gaseous Co(CO)(NO)(py) (name: carbonyl(nitrosyl)(pyridine)cobalt) was studied in G0W0@ωB97X-D3(BJ)//ωB97X-D3(BJ) (remark: not checked against measurements; spin-contaminated), where its E_B of occupied level 25 (numbered from the HOMO, degenerate levels grouped) equals 15.3 eV, its E_B of occupied level 26 (numbered from the HOMO, degenerate levels grouped) equals 15.6 eV, its E_B of occupied level 27 (numbered from the HOMO, degenerate levels grouped) equals 15.9 eV, its E_B of occupied level 28 (numbered from the HOMO, degenerate levels grouped) equals 16.0 eV, its E_B of occupied level 29 (numbered from the HOMO, degenerate levels grouped) equals 17.1 eV and its E_B of occupied level 30 (numbered from the HOMO, degenerate levels grouped) equals 17.3 eV.
gaseous Ru(dmpd)2 (name: bis(2,4-dimethylpentadienyl)ruthenium) was studied in G0W0@ωB97X-D3(BJ)//ωB97X-D3(BJ) (remark: not checked against measurements), where its E_B of occupied level 25 (numbered from the HOMO, degenerate levels grouped) equals 24.5 eV and its E_B of occupied level 26 (numbered from the HOMO, degenerate levels grouped) equals 25.9 eV.
Within G0W0@ωB97X-D3(BJ)//ωB97X-D3(BJ), gaseous IrCp(PMe3) (name: (cyclopentadienyl)(trimethylphosphine)iridium) (remark: not checked against measurements) is found to have an E_B of occupied level 25 (numbered from the HOMO, degenerate levels grouped) of 22.3 eV, an E_B of occupied level 26 (numbered from the HOMO, degenerate levels grouped) of 22.5 eV, an E_B of occupied level 27 (numbered from the HOMO, degenerate levels grouped) of 24.4 eV and an E_B of occupied level 28 (numbered from the HOMO, degenerate levels grouped) of 26.7 eV.